DFT results

| compound | case | method | remark | result |
|---|---|---|---|---|
| gaseous triaz | name: the neutral radical of the 1,3-diisopropyltriazenido ligand | r2SCAN-D4//ωB97X-D3(BJ) | this method's mean absolute error is over its lab check's limit | electron affinity (adiabatic) 1.66 eV |
| (-101) face of HfO$_2$ in the monoclinic P21/c phase | bare, lowest termination found | r2SCAN+rVV10 | not checked against measurements | surface energy 1.85 J/m² |
| gaseous GeH2(OH2) | name: aquadihydridogermanium | binary-encounter-Bethe (BEB) theory on Hartree-Fock orbitals with an ωB97M-V threshold | not checked against measurements | peak total electron-impact ionisation cross-section 7.28 Å²; electron energy at the ionization cross section maximum 60 eV |
| Mo(110)-(2×1) with 0.5 ML of O in threefold hollow sites | C atom (bonded to 3 H and C) of intact adsorbed BuSH, adsorbed at an areal density of 0.89/nm² | r2SCAN+rVV10 | at best metastable, as a reacted form is lower | length of the shortest carbon–hydrogen bond 1.09 Å; max. C-H bond distance 1.10 Å; r(C-C) 1.52 Å; Δz above the uppermost heavy atom of the adsorbate-free surface 2.7 Å |